DFT results

At the HSE06 on r²SCAN+rVV10 geometries level, h-BN-like GaN with 18.8% Zr and 6.25% compensating vacancies on the cation sublattice, constrained to be planar (unstressed, disorder represented by a single Ga$_{36}$Zr$_9$N$_{48}$ quasirandom cell) (remark: not checked against measurements) shows a total energy difference with respect to the wurtzite phase of 280.8 meV per formula unit. At the HSE06 on r²SCAN+rVV10 geometries level, rock-salt Al$_{0.83}$Sc$_{0.17}$N doped with 8.33 at.% Y (cation basis) (unstressed, disorder represented by a single Al$_{36}$Sc$_8$Y$_4$N$_{48}$ quasirandom cell) (remark: the same calculation in r2SCAN+rVV10 missed its lab check) shows a total energy difference with respect to the wurtzite phase of 231.6 meV per formula unit. At the LDA level, layered hexagonal (held flat) AlN with B on 16.7% of the cation sites and Y on 16.7% of the cation sites (stress-free, one quasi-random Al32B8Y8N48 cell) (remark: not checked against measurements) shows a total energy difference with respect to the wurtzite phase of 256.3 meV per formula unit. According to PBEsol, rock salt Al0.75Sc0.25N with Ca on 6.25% of the cation sites and compensating vacancies on 2.08% of the N sites (stress-free, one quasi-random Al33Sc12Ca3N47 cell) (remark: the same calculation in r2SCAN+rVV10 missed its lab check) has a total energy difference with respect to the wurtzite phase of 69.5 meV per formula unit. According to r²SCAN, boron and lutetium co-doped zinc blende AlN, 8.33 at.% B and 8.33 at.% Lu on the cation sublattice (unstressed, disorder represented by a single Al$_{40}$B$_4$Lu$_4$N$_{48}$ quasirandom cell) (remark: not checked against measurements) has a total energy difference with respect to the wurtzite phase of 49.4 meV per formula unit. At the r²SCAN level, In-doped zinc-blende AlN (25% of cations replaced) (unstressed, disorder represented by a single Al$_{36}$In$_{12}$N$_{48}$ quasirandom cell) (remark: not checked against measurements) shows a total energy difference with respect to the wurtzite phase of 37.5 meV per formula unit. At the HSE06 on r²SCAN+rVV10 geometries level, rock-salt AlN co-doped with 8.33 at.% Zn and 8.33 at.% Si (cation basis) (unstressed, disorder represented by a single Al$_{40}$Zn$_4$Si$_4$N$_{48}$ quasirandom cell) (remark: the same calculation in r2SCAN+rVV10 missed its lab check) shows a total energy difference with respect to the wurtzite phase of 371.9 meV per formula unit. At the PBEsol level, rock-salt GaN doped with 41.7 at.% Er (cation basis) (unstressed, disorder represented by a single Ga$_{28}$Er$_{20}$N$_{48}$ quasirandom cell) (remark: the same calculation in r2SCAN+rVV10 missed its lab check) shows a total energy difference with respect to the wurtzite phase of 283.5 meV per formula unit. At the LDA level, the zinc-blende phase of Al$_{0.67}$Sc$_{0.33}$N in which magnesium substitutes for 2.08% of the cations and oxygen for 2.08% of the anions (unstressed, disorder represented by a single Al$_{31}$Sc$_{16}$MgN$_{47}$O quasirandom cell) (remark: not checked against measurements) shows a total energy difference with respect to the wurtzite phase of 108.1 meV per formula unit. According to r²SCAN, Ga-doped zinc-blende Al$_{0.67}$Sc$_{0.33}$N (50% of cations replaced) (unstressed, disorder represented by a single Ga$_{24}$Sc$_{16}$Al$_8$N$_{48}$ quasirandom cell) (remark: not checked against measurements) has a total energy difference with respect to the wurtzite phase of 67.8 meV per formula unit. According to LDA, layered hexagonal (held flat) GaN with As on 8.33% of the anion sites (Ga$_{48}$N$_{44}$As$_4$ cell at its equilibrium lattice parameters) (remark: not checked against measurements) has a total energy difference with respect to the wurtzite phase of 528.5 meV per formula unit. According to PBEsol, ZB Ga$_{0.75}$Sc$_{0.25}$N with O at 12.5% of the anion sites and charge-balancing vacancies at 4.17% of the cation sites (unstressed, disorder represented by a single Ga$_{34}$Sc$_{12}$N$_{42}$O$_6$ quasirandom cell) (remark: not checked against measurements) has a total energy difference with respect to the wurtzite phase of 47.3 meV per formula unit.